DFT results

a free-standing (101) film of 8 cation layers cut from polar orthorhombic (Pca21) Hf0.5Zr0.5O2, polar axis c, Hf and Zr in alternate planes, with 1 × (O added as a peroxide) on each face per 37 Å² cell by one-shot HSE06 on r2SCAN+rVV10 orbitals and geometries (remark: not checked against measurements) => parent bulk phase energy with the monoclinic (P21/c) bulk set to zero 66.1 meV per cation
rutile GeO2 (P42/mnm), As on Ge's site, charge 0, spin 1/2, about D2h symmetry, nucleus: O with 3 Ge at 1.87 to 1.91 Å, 4.42 Å from the atom with the most spin, mean of 8 alike by r2SCAN on HSE06 geometries (remark: this charge is never the stable one) => nuclear quadrupole coupling constant of ¹⁷O 7.85 MHz, spin-up minus spin-down electron count in the atom's Voronoi cell 0.006 electrons